First-principles data

single Ru adatom on a free-standing pristine 1H-NbS$_{2}$ monolayer, at the global energy minimum; rev-vdW-DF2; Hirshfeld magnetic moment of Ru 0.00 Bohr magnetons; total magnetisation 0 Bohr magnetons